Q: What does r²SCAN give for the bcc Mo(110) / 7.8 Cl atoms per nm² / fcc Cu(111) junction (listed from the bottom up, matched at 11:14 surface cells, strained by up to 1.7%, each crystal's close-packed rows turned from the last one's by 4°) (remark: an idealized interface)?
A: The areal Bader charge density of the Cl is -4.6 e/nm².